{"compound": "ZrPd5(110) slab", "space_group": "#65", "system": "top layer half a layer of Pd, then Pd, Pd and Zr", "method": "r2SCAN", "workfunction [eV]": 4.60}
{"compound": "Ba2BiO4", "space_group": "P1", "system": "(001) surface, ending in O over O, 2 Ba and O, from the bulk band edges", "method": "r2SCAN", "ionisation energy [eV]": 2.49}
{"compound": "Gd3ScO6", "space_group": "R-3", "system": "(10-11) surface, ending in half a plane of Gd over O, from the bulk band edges", "method": "r2SCAN", "ionisation energy [eV]": 5.24}
{"compound": "Ni3Pt0.25Al0.75", "space_group": "#221", "system": "substitutionally disordered alloy", "method": "r2SCAN", "mixing enthalpy [meV/atom]": 23.7, "interaction parameter Ω [eV per shared site]": 0.505, "net spin magnetic moment per atom [μ_B/atom]": 0.33, "density ρ [g cm⁻³]": 9.08, "V/V_Vegard − 1 [%]": 0.2}
{"compound": "Cs3CdCl5", "space_group": "I4/mcm", "system": "(100) surface, ending in Cs (out of CsCl2) over 2 Cl (out of CsCl2) and CsCdCl, from the bulk band edges", "method": "r2SCAN+rVV10", "ionisation energy [eV]": 4.59}
{"compound": "SrCuSbOSe2", "space_group": "#11", "system": "vanadium replacing copper", "method": "r2SCAN with HSE06 band edges", "remark": "further charges may be stable", "number of unpaired electrons (q = +4)": 0.00, "number of unpaired electrons (q = +3)": 1, "number of unpaired electrons (q = +2)": 2, "number of unpaired electrons (q = +1)": 3, "number of unpaired electrons (q = -1)": 3, "number of unpaired electrons (q = -2)": 4}
{"compound": "cubic boron nitride", "system": "C_B-C_B pair", "method": "r2SCAN", "(2+/+) double donor level above the valence band [eV]": 3.24, "(+/0) donor level above the valence band [eV]": 3.49}
{"compound": "Na2CuV2O4F6·2H2O(100) slab", "space_group": "#14", "system": "top layer F, then Na, from the bulk band edges", "method": "HSE06", "EA [eV]": 4.19}
{"compound": "VW3(111) slab", "space_group": "#225", "system": "top layer half a layer of V, then W", "method": "r2SCAN", "surface formation energy [J m⁻²]": 3.80}
{"compound": "CaMg5Se6(10-1) slab", "space_group": "#12", "system": "top layer Se, then CaMg5Se4, from the bulk band edges", "method": "HSE06", "EA [eV]": 2.42}
{"compound": "Mg2Cd2Te3Se", "space_group": "#5", "system": "In_Cd", "method": "r2SCAN+rVV10 with HSE06 band edges", "remark": "further charges may be stable", "number of unpaired electrons (q = +1)": 0.00, "number of unpaired electrons (q = 0)": 1}
{"compound": "Cu3PSe2S2", "space_group": "#31", "system": "As_S, defect formation energy minimized over growth conditions", "method": "r2SCAN with HSE06 band edges", "charge-state 0 formation energy (EF at the VB maximum) [eV]": 1.36, "charge-state -1 formation energy (EF at the VB maximum) [eV]": 1.51}
{"compound": "Sc0.492Y0.508N", "space_group": "#225", "system": "substitutionally disordered alloy", "method": "HSE06", "computed energy gap [eV]": 1.04}
{"compound": "W2SeS3", "space_group": "#6", "system": "Eu_W, at (0, 0, 0), Wyckoff 1a", "method": "r2SCAN+rVV10 with HSE06 band edges", "(0/-) acceptor level above the valence band [eV]": 0.18, "(0/-) acceptor level below the conduction band [eV]": 1.36, "(-/2-) double acceptor level above the valence band [eV]": 0.69, "(-/2-) double acceptor level below the conduction band [eV]": 0.85, "(2-/3-) triple acceptor level above the valence band [eV]": 1.53, "(2-/3-) triple acceptor level below the conduction band [eV]": 0.00}
{"compound": "CaNi2O3(O2)", "space_group": "#59", "system": "(021) slab, top layer 2 O, then O", "method": "r2SCAN", "tensile surface stress τ averaged over in-plane directions [N/m]": 0.3}
{"compound": "sinoite (disilicon dinitride oxide)", "system": "N_O-V_O pair", "method": "HSE06", "remark": "shallow levels aren't counted", "max. stable charge state [e]": 2, "most negative thermodynamically stable charge state [e]": -2}
{"compound": "4H-SiC", "space_group": "P63mc", "system": "C on Si's site next to Cl on C's site", "method": "r2SCAN", "remark": "C_Si–Cl_C can rearrange into a lower defect", "binding energy for C_Si[0] + Cl_C[3+] -> (C_Si–Cl_C)[3+] (isolated defects minus complex) [eV]": 1.65, "binding energy for C_Si[0] + Cl_C[2+] -> (C_Si–Cl_C)[2+] (isolated defects minus complex) [eV]": 2.44, "binding energy for C_Si[0] + Cl_C[+] -> (C_Si–Cl_C)[+] (isolated defects minus complex) [eV]": 2.62, "binding energy for C_Si[0] + Cl_C[0] -> (C_Si–Cl_C)[0] (isolated defects minus complex) [eV]": 2.50}
{"compound": "Nb6SbTe", "space_group": "Pm-3", "system": "(100) surface, ending in half a plane of Nb2Te over Nb", "method": "r2SCAN", "tensile surface stress τ averaged over in-plane directions [N/m]": 1.2}
{"compound": "orthorhombic silver gallium sulfide", "system": "Ga_S, at (0.1, 0.14, 0.61), Wyckoff 4a", "method": "r2SCAN with HSE06 band edges", "remark": "further charges may be stable", "emission FWHM at 300 K for hole capture in charge state 0 [eV]": 0.30}
{"compound": "zinc oxide (ZnO)", "system": "oxygen-vacancy-assisted migration of oxygen-site nitrogen, q=+1", "method": "r2SCAN", "migration barrier within the (0 0 1) plane [eV]": 1.49, "energy of the highest saddle point for an impurity jump [eV]": 1.11, "upper bound to the energy barrier for migration in three dimensions [eV]": 1.64}
{"compound": "Cu2Hg0.25Co0.75SnS4", "space_group": "#121", "system": "substitutionally disordered alloy", "method": "r2SCAN", "mean magnitude of ms(Co) inside atomic spheres [μ_B]": 2.25}
{"compound": "wurtzite-derived cadmium germanium nitride", "system": "In_Cd", "method": "r2SCAN with HSE06 band edges", "(+/0) donor level above the valence band [eV]": 2.25, "(+/0) donor level below the conduction band [eV]": 0.02}
{"compound": "DyPSe3S", "space_group": "#2", "system": "Zr_Dy", "method": "HSE06", "remark": "4f levels left out", "(+/0) donor level above the valence band [eV]": 1.48, "(+/0) donor level below the conduction band [eV]": 0.65}
{"compound": "Hf0.952Cr0.048Se2", "space_group": "#164", "system": "substitutionally disordered alloy", "method": "r2SCAN+rVV10", "average Hf–Se nearest-neighbor distance [Å]": 2.67, "average Cr–Se nearest-neighbor distance [Å]": 2.59}
{"compound": "Rb2Se5(001) slab", "space_group": "#19", "system": "top layer Rb, then Se, from the bulk band edges", "method": "HSE06", "EA [eV]": 2.46}
{"compound": "Ba2CaIn2P4(100) slab", "space_group": "#12", "system": "top layer P, then In, from the bulk band edges", "method": "HSE06", "EA [eV]": 3.89}
{"compound": "NiTa3S6(0001) slab", "space_group": "#182", "system": "top layer Ni, then 3 S and, on the other side, top layer 3 S, then 3 Ta", "method": "r2SCAN", "average surface energy [J m⁻²]": 0.56, "average of the principal surface stresses (mean of both faces, tension positive) [N/m]": -0.3}
{"compound": "corundum-type Mg4Ta2O9", "space_group": "#165", "method": "r2SCAN", "formation energy from the elements [eV atom⁻¹]": -3.10}
{"compound": "K2NaTlO3(100) slab", "space_group": "#14", "system": "top layer K, then Na", "method": "r2SCAN", "perpendicular relaxation of the outermost potassium atoms away from the slab's central plane [Å]": -0.12}
{"compound": "potassium tetraamidozincate (K2Zn(NH2)4)", "space_group": "#2", "system": "(001) slab, top layer H, then H", "method": "r2SCAN", "perpendicular relaxation of the outermost hydrogen atoms away from the slab's central plane [Å]": 0.01}
{"compound": "Cu2CdSi0.875Ge0.125S4", "space_group": "#31", "system": "substitutionally disordered alloy", "method": "r2SCAN", "average Si–S nearest-neighbor distance [Å]": 2.15, "average Ge–S nearest-neighbor distance [Å]": 2.24}
{"compound": "Sr2AlGeP", "space_group": "P21/m", "system": "interstitial H", "method": "HSE06", "(+/-) transition level above the valence band [eV]": 0.33, "(+/-) transition level below the conduction band [eV]": 0.36}